At the DFT (PBE) level, a neutral Ge-on-Si antisite (site 1 of 2) in Si2CGe (space group Pmc21) (32-atom cell) shows a density of states N(E) averaged over approximately E_F ± 0.4 eV of 0.104 states/eV per atom.